compound & symmetry & case & method & remark & result \\
\hline
baddeleyite-type hafnium dioxide & - & F substituting for O next to C substituting for O, defect charge -1, O sites with CN = 4 (host O–Hf 2.14–2.25 Å) and CN = 3 (host O–Hf 2.04–2.14 Å) & DFT-r2SCAN & - & Hf Bader charge (one atom, 1.7 Å from the defect center) 2.52 e; Hf Bader charge (one atom, 1.8 Å from the defect center) 2.49 e; O Bader charge averaged over 2 atoms located 2.7 Å from the center of the defect -1.33 e; Hf Bader charge (one atom, 2.7 Å from the defect center) 2.53 e; O Bader charge (one atom, 2.9 Å from the defect center) -1.35 e; O Bader charge (one atom, 3.0 Å from the defect center) -1.34 e \\
HfZrO4 & Pc & vacancy of O next to interstitial H, polar orthorhombic phase, Hf and Zr in alternate (001) planes, charge -3, on the O site with 2 Zr at 2.04 to 2.16 Å and 1 Hf at 2.13 Å & DFT-r2SCAN & - & Hf Bader charge (one atom, 3.1 Å from the defect center) 2.63 e; O Bader charge averaged over 2 atoms located 3.4 Å from the center of the defect -1.35 e; Zr Bader charge (one atom, 3.6 Å from the defect center) 2.63 e; Hf Bader charge (one atom, 3.7 Å from the defect center) 2.39 e; O Bader charge (one atom, 3.7 Å from the defect center) -1.34 e; O Bader charge (one atom, 4.1 Å from the defect center) -1.30 e \\
amorphous HfO2 sandwiched between TiN(001) electrodes with 5.2 additional O atoms/nm² & - & Hf atom (bonded to 7 O at 2.04 to 2.27 Å; bonded to the added O; 3.2 Å into the amorphous HfO2 from the electrode's outer plane) at interstitial O (1.5 Å into the amorphous HfO2 from the electrode's outer plane) in a stack & DFT-r2SCAN & one small model of the interface; the stack has a lower, rebuilt form; includes a wider rearrangement of the stack; atoms move off their sites & ground-state QTAIM charge of Hf 2.70 e; screening charge (electrons gained) on the core-hole atom in bands within roughly 1 eV of EF 0.11 \\